{"formula": "Ta1−xAux (x = 0.25)", "sg": "Im-3m, no. 229", "case": "random substitutional alloy", "xc": "r2SCAN", "average Ta–Ta nearest-neighbor distance [Å]": 2.84, "mean first-shell distance R for Ta–Au pairs [Å]": 2.85, "average Au–Au nearest-neighbor distance [Å]": 2.88}
{"formula": "YMg1−xZnx (x = 0.267)", "sg": "Pm-3m, no. 221", "case": "random substitutional alloy", "xc": "r2SCAN", "mean first-shell distance R for Y–Mg pairs [Å]": 3.28, "mean first-shell distance R for Y–Zn pairs [Å]": 3.17}
{"formula": "ZrSe0.333S2.667", "sg": "P21/m", "case": "random alloy", "xc": "r²SCAN+rVV10", "mean first-shell distance R for Zr–Se pairs [Å]": 2.74, "mean first-shell distance R for Zr–S pairs [Å]": 2.67, "average Se–Se nearest-neighbor distance [Å]": 2.34, "mean first-shell distance R for Se–S pairs [Å]": 2.21, "average S–S nearest-neighbor distance [Å]": 2.07}
{"formula": "Sc0.875Bi0.125VO4", "sg": "I41/amd", "case": "random alloy", "xc": "r2SCAN", "mean first-shell distance R for Sc–O pairs [Å]": 2.26, "mean first-shell distance R for Bi–O pairs [Å]": 2.40}
{"formula": "AgIn(Se1−xSx)2 (x = 0.896)", "sg": "I-42d, no. 122", "case": "random substitutional alloy", "xc": "r²SCAN+rVV10", "mean first-shell distance R for Ag–Se pairs [Å]": 2.66, "mean first-shell distance R for Ag–S pairs [Å]": 2.54, "mean first-shell distance R for In–Se pairs [Å]": 2.58, "mean first-shell distance R for In–S pairs [Å]": 2.47}
{"formula": "VAlO3", "sg": "C2/c, no. 15", "case": "random substitutional alloy", "xc": "r²SCAN+U", "mean first-shell distance R for V–O pairs [Å]": 2.02, "mean first-shell distance R for Al–O pairs [Å]": 1.93}
{"formula": "VxGe1−xO2 (x = 0.25)", "sg": "P42/mnm, no. 136", "case": "random substitutional alloy", "xc": "r²SCAN+U", "mean first-shell distance R for V–O pairs [Å]": 1.92, "mean first-shell distance R for Ge–O pairs [Å]": 1.89}
{"formula": "InxCa1−xTe (x = 0.733)", "sg": "Fm-3m, no. 225", "case": "random substitutional alloy", "xc": "r²SCAN+rVV10", "mean first-shell distance R for In–Te pairs [Å]": 3.12, "mean first-shell distance R for Ca–Te pairs [Å]": 3.14}
{"formula": "VFeO3", "sg": "R-3c", "case": "random alloy", "xc": "r²SCAN+U", "mean first-shell distance R for V–O pairs [Å]": 2.02, "mean first-shell distance R for Fe–O pairs [Å]": 2.04}
{"formula": "(TaxRu1−x)2O5 (x = 0.625)", "sg": "C2/c, no. 15", "case": "random substitutional alloy", "xc": "r2SCAN", "mean first-shell distance R for Ta–O pairs [Å]": 2.00, "mean first-shell distance R for Ru–O pairs [Å]": 1.95}
{"formula": "TiAl0.75Ga0.25", "sg": "P4/mmm", "case": "random alloy", "xc": "r2SCAN", "mean first-shell distance R for Ti–Al pairs [Å]": 2.84, "mean first-shell distance R for Ti–Ga pairs [Å]": 2.82, "average Al–Al nearest-neighbor distance [Å]": 2.80, "mean first-shell distance R for Al–Ga pairs [Å]": 2.81, "average Ga–Ga nearest-neighbor distance [Å]": 2.86}
{"formula": "Pb0.5In0.5Te", "sg": "Fm-3m", "case": "random alloy", "xc": "r²SCAN+rVV10", "mean first-shell distance R for Pb–Te pairs [Å]": 3.21, "mean first-shell distance R for In–Te pairs [Å]": 3.13}